DFT results

Bi6O3GeS5 [Cm], far pair by r2SCANh (remark: doubtful: the moment doesn't fit the electron count, so bands are partly filled on this k-mesh) -> net spin magnetic moment per cell 1 μB, maximum atom-resolved spin moment 0.345 μB
Y3Zn2Ga, slab cut parallel to the (110) plane, thickness ≈ 8 Å by DFT-LDA -> density of states within about 0.2 eV of the Fermi energy 0.791 states/eV per atom
Y6GeTe3Se2 [C2/m, monoclinic] by HSE06 hybrid DFT -> theoretical band gap Eg 0.00 eV
SrMgAl3 [I-4m2, tetragonal], neutral magnesium monovacancy, 45-atom cell, chemical potentials of the pure elements by r2SCAN-L (remark: doubtful: it includes the strain energy of another functional's geometry) -> defect formation energy 1.18 eV